First-principles data

paraguanajuatite (bismuth selenide), ultrathin sheet, 1-layer slab | r2SCAN+D3(BJ) | valence band maximum below the vacuum level: 6.21 eV
ordered GaP0.25As0.75 (space group No. 8), (010)-oriented surface, d_slab = 8.0 Å | PBEsol | valence band maximum below the vacuum level: 5.09 eV